First-principles data

Ti4FeNi3 [P4/mmm] was studied in SevenNet-0 (machine-learned potential), where its shear modulus (Hill average) equals 28.34 GPa, its Young's modulus (Hill average) equals 80.81 GPa, its elastic constant C11 equals 216.9 GPa, its elastic constant C12 equals 166.9 GPa, its elastic constant C13 equals 165.3 GPa and its elastic constant C33 equals 209.2 GPa.
Within MACE-MPA-0 (machine-learned potential), Ta3W2Mo4 [No. 164] is found to have a shear modulus (Hill average) of 112.2 GPa, a Young's modulus (Hill average) of 301.4 GPa, an elastic constant C11 of 460.3 GPa, an elastic constant C12 of 237.4 GPa, an elastic constant C13 of 261.7 GPa and an elastic constant C33 of 437.6 GPa.
Pd5Ni7 [No. 65] (on the lattice of Co5Ni7) was studied in MACE-MPA-0 (machine-learned potential), where its shear modulus (Hill average) equals 118.4 GPa, its Young's modulus (Hill average) equals 326.1 GPa, its Poisson's ratio (Hill average) equals 0.377, its longitudinal speed of sound in a polycrystal equals 7.099 km/s, its transverse speed of sound in a polycrystal equals 3.153 km/s and its elastic Debye temperature equals 477.0 K.
Within PET-OMat-S (machine-learned potential), Sn3GeSi2 [No. 21] is found to have a shear modulus (Hill average) of 32.69 GPa, a Young's modulus (Hill average) of 79.99 GPa, a highest zone-centre vibration of the computed cell of 326.9 cm⁻¹, an energy relative to the I-4m2 order of -0.116 meV/atom, a Poisson's ratio (Hill average) of 0.223 and a Vickers hardness (empirical estimate) of 4.936 GPa.
Within PET-MAD-S 1.6 (machine-learned potential), trizinc dinitride [No. 69] is found to have a shear modulus (Hill average) of 45.81 GPa, a Young's modulus (Hill average) of 124.2 GPa and a Poisson's ratio (Hill average) of 0.355.
Cs2TlRhCl6 [Fm-3m] was studied in DFT (r2SCAN), where its shear modulus (Hill average) equals 11.14 GPa, its Young's modulus (Hill average) equals 28.88 GPa, its elastic constant C11 equals 52.61 GPa, its elastic constant C12 equals 9.11 GPa and its elastic constant C44 equals 6.87 GPa.
BaMoPO6 [No. 149] was studied in PET-OMat-S (machine-learned potential), where its shear modulus (Hill average) equals 49.17 GPa, its Young's modulus (Hill average) equals 127.8 GPa, its elastic constant C11 equals 238.0 GPa, its elastic constant C12 equals 135.9 GPa, its elastic constant C13 equals 24.07 GPa and its elastic constant C33 equals 165.7 GPa.
Within MACE-MPA-0 (machine-learned potential), MgLa2CoC [No. 123] is found to have a shear modulus (Hill average) of 28.77 GPa, a Young's modulus (Hill average) of 75.58 GPa, an elastic constant C11 of 118.6 GPa, an elastic constant C12 of 24.34 GPa, an elastic constant C13 of 36.00 GPa and an elastic constant C33 of 198.3 GPa.